1. amorphous Al2O3 surface with an OH density of 7.2 nm⁻², reaction benzotriazole → C6H4N3* + H* (by N-H scission), simulation cell cross-section 1.11 nm²: r²SCAN+rVV10 (remark: one patch of a glass that a learned potential made; other bonds change too; the slab has a lower form) Bader charge of the reacting Al atom at the transition state 2.60 e, Bader charge of the reacting O atom at the transition state -1.34 e, Bader charge of the reacting H atom at the transition state 0.59 e